formula	system	functional	remark	quadrupole coupling eQVzz/h of ⁴³Ca [MHz]	field-gradient asymmetry η	net spin on the atom (in its Voronoi cell) [electrons]	net s spin on the atom (in its PAW sphere) [electrons]	net d spin on the atom (in its PAW sphere) [electrons]
c-indium oxide	point defect Ca_In, charge 0, spin 1/2, on the In site with 6 O at a mean 2.18 Å, about C1 symmetry, nucleus: Ca with 6 O at 2.27 to 2.42 Å, part of the defect, 2.42 Å from the atom with the most spin	HSE	a lower, rearranged state exists	-4.22	0.32	-0.002	-0.001	-0.002